Computed values

compound; case; theory; remark; result
Ta-site vacancy at the Si-terminated surface of the CuAl₂-type Ta₂Si(211) slab; top atoms shifted to the lowest form found in the cut's own cell; DFT-r2SCAN; "this method missed its lab check on pure metals' adatoms; a lower path may exist; a lower form of the defect may exist; may include the magnetism of the slab's underside; uses lower magnetic states in which it wasn't relaxed; this form of the face wouldn't be stable in equilibrium"; "migration barrier along [1̄11] 4.39 eV; E_f + Em, diffusion ∥ [1̄11], stoichiometric, 300 °C 5.82 eV"
amorphous multicomponent oxide with In, Ga and Zn cations in a mole ratio of 1:3:6; "O atom (neighbours Zn at 1.86 Å (which has 3 O), Zn at 1.88 Å (3 O), Zn at 1.97 Å (4 O); 2.98 Å from the defect) at an O vacancy (charge +1; the missing O was bonded to 4 Zn; nearest metals Zn at 1.9 Å, Zn at 2.0 Å, Zn at 2.3 Å, Zn at 2.5 Å and Zn at 2.6 Å)"; HSE06 on r²SCAN geometries; "not checked against measurements; a learned potential made the glass; it may ionize in a larger cell; this form is never the stable one in HSE06"; "¹⁷O isotropic hfcc -62.7 MHz; smallest-magnitude ¹⁷O A-tensor principal component -56.4 MHz; principal ¹⁷O hyperfine coupling constant of intermediate magnitude -56.8 MHz; ¹⁷O hyperfine coupling Azz (largest-magnitude principal value) -75.0 MHz"